crystal; symmetry; functional; average of the 2 shortest interatomic distances from the Au site [angstrom]
Cs3RbAu2P2; Pm; r²SCAN; 2.401